First-principles data

the reaction Mo(C2H5)* → Mo* + C2H5* on Mo(110); rev-vdW-DF2; Mo-C bond length in the transition state (breaking bond) 2.60 Å; ν‡ (magnitude of the imaginary frequency, fixed slab) 13 cm^-1; net adsorbate charge at the transition state from Bader analysis -0.41 e; ZPE correction to E$_{a}$,fwd -0.02 eV